Calculated properties

DFT-r2SCAN gives substitutional Te on the Si site at the interstitial-type Frank partial dislocation in Si (silicon) (Fd-3m, cubic) (Burgers vector 1/3⟨111⟩, line along ⟨110⟩, fault plane (111), core structure: 5/7 ring, with every atom fourfold, one defect per 15.4 Å of line) a nearest-neighbor distance of Te in bulk, q = +2 of 2.63 Å and a Löwdin atomic charge on Te in the bulk (q = +2) of 0.43 e.